rhombohedral intermetallic BaCa2Pd9 (space group R-3m) was studied in r2SCAN, where its elastic modulus c11 equals 160 GPa, its elastic modulus c12 equals 87.0 GPa, its elastic modulus c13 equals 77.5 GPa, its elastic modulus c33 equals 175 GPa, its elastic modulus c44 equals 35.7 GPa and its elastic modulus c14 equals 8.7 GPa.
Fr2NiVS4 (space group Fddd) was studied in r²SCAN+rVV10, where its maximum spin moment within an atomic sphere equals 0.77 μ_B.
Within r2SCAN, rhombohedral intermetallic AgGa2Al2 (space group R-3m) is found to have an optical dielectric constant (real part, 633 nm) of -53 and an ε2 at 633 nm of 24.
tetragonal CuSb2Xe4F20 (space group I-4) was studied in r²SCAN+rVV10, where its abs(m_spin) on Cu (SOC) equals 0.76 μ_B and its total spin magnetic moment with spin-orbit coupling equals 1.00 μB per formula unit.
Within r2SCAN, monoclinic rhodium gallium phosphide (Rh2GaP) (space group P2_1/c) is found to have a g(EF) of 0.34 per eV per atom.
monoclinic europium cobalt nitride (EuCoN3) (space group C2/m) was studied in r2SCAN, where its NN N–N separation equals 1.17 Å, its minimum Co–N interatomic distance equals 1.68 Å and its minimum Eu–N interatomic distance equals 2.43 Å.
Within r2SCAN, Zr2Ti5Co2Pd (space group P4/mbm) is found to have a cell volume per atom of 17 Å³ per atom.
monoclinic Ag2Ba2SeS2 (space group C2/m) was studied in r²SCAN+rVV10 shifted to the HSE06 gap, where its refractive index (589 nm, 53° from c) equals 2.62, its principal refractive index at 589 nm (36° from a) equals 2.81 and its refractive index along the b axis at 589 nm equals 2.82.
Within r2SCAN, cubic intermetallic HfNb2Ir (space group F-43m) is found to have a cell volume per atom of 17 Å³ per atom.
Within r2SCAN, Hf5ZnBi3 (space group P63/mcm) is found to have a width of the photon-energy range with hyperbolic dispersion of 0.00 eV and an average interband ε₂ between 800 and 2500 nm of 42.
trigonal intermetallic Sr2Mg12Al7 (space group P-3) was studied in r2SCAN, where its perceptual lightness L* equals 90, its CIELAB a* (+ red, − green) equals 0.00, its CIELAB yellow-blue coordinate b* equals -2 and its chroma C* equals 2.
Within r2SCAN, cubic dysprosium rhodium carbide (DyRh3C) (space group Pm-3m) is found to have a spectral reflectance R(λ) at 450 nm of 52 %, a spectral reflectance R(λ) at 550 nm of 55 %, a spectral reflectance R(λ) at 633 nm of 50 % and a spectral reflectance R(λ) at 650 nm of 49 %.